Simulation summary

At the HSE06 level, Mg₂HgS₃ (space group Cc) shows a calculated band gap of 2.8 eV.